Computed values

* InGaZnO4 quenched into the amorphous state at 270 K ps⁻¹, O atom (neighbours Ga at 1.84 Å (which has 4 O), Zn at 2.02 Å (4 O), In at 2.03 Å (4 O); 3.01 Å from the defect) at an O vacancy (charge 0; the missing O was bonded to 1 In and 2 Zn; nearest metals Zn at 1.7 Å, Zn at 1.7 Å, In at 2.5 Å, Ga at 3.6 Å and Zn at 3.6 Å): r2SCAN ΔSCF (remark: not checked against measurements; a learned potential made the glass) O 1s XPS binding energy shift vs. the mean over O atoms in the defect-free film 0.17 eV
* quartz (silicon(IV) oxide) (P3_221, No. 154), Au_Si, net spin 1 μB at charge -2 and 0 μB at charge -3, in a metastable form at charge -2: HSE (remark: an unsure charge correction) mass-weighted displacement ΔQ between charge states -2 and -3 6.90 amu^½ Å, largest atom displacement on changing charge state, -2/-3 0.72 Å